Computed values

BaPbTi2O6 (space group I4mm), -0.8% biaxial strain in the (001) plane by DFT-PBEsol → directional harmonic mean hole mass ⟨1/m_h*⟩⁻¹ 0.828 m0, ΔE vs. the undeformed cell 1.268 meV atom⁻¹, mean biaxial stress (tension positive) -1.878 GPa
In2PCl (space group P-6m2) by GLLB-SC (remark: doubtful) → directional harmonic mean hole mass ⟨1/m_h*⟩⁻¹ 0.320 m0
ordered WS1.5Se0.5, 2D sheet by DFT (LDA) → directional harmonic mean hole mass ⟨1/m_h*⟩⁻¹ 0.429 m0
SrPbTiSnO6 (space group P4mm), on the lattice of BaSrTiSnO6 by revTPSS (remark: doubtful) → directional harmonic mean hole mass ⟨1/m_h*⟩⁻¹ 1.443 m0